HSE06 run on indium gallium zinc oxide (space group #10), Zn–Hf complex (ZnGa–HfIn), Ga and Zn ordered in rows, charge +1, spin 1/2, on the In site with 6 O at a mean 2.19 Å, about Cs symmetry, nucleus: Zn with 5 O at 1.96 to 2.20 Å, 2.05 Å from the atom with the most spin, mean of 2 alike (remark: the isotropic part lacks core polarization) finished: ⁶⁷Zn HFC tensor eigenvalue of least magnitude = -10.8 MHz, principal component of A(⁶⁷Zn) with the second-largest absolute value = -11.3 MHz, ⁶⁷Zn principal hyperfine coupling constant (largest in magnitude) = -12.6 MHz